DFT results

Within GGA-PBEsol, a (100)-oriented surface of tetragonal AuPdSrSi<sub>2</sub> in I-4m2 (8.7 Å film) is found to have a surface energy of 1.08 J/m2. Within GGA-PBEsol, a (010)-oriented surface of orthorhombic CaSr<sub>2</sub>P<sub>4</sub> in Fdd2 (4.3 Å film) is found to have an electron affinity of 1.84 eV. Ta<sub>Nb</sub> (3-fold site) in trigonal CuNb<sub>2</sub>CS<sub>2</sub> in P3m1 (1 in 8) was studied in r2SCAN+SOC, where its substitution energy equals 0.14 eV. As substituting for P (9-fold site) in MgCo6P4 in P-6m2 (1 in 12) was studied in PET-OMAD-S (machine-learned potential), where its substitution energy equals 1.61 eV.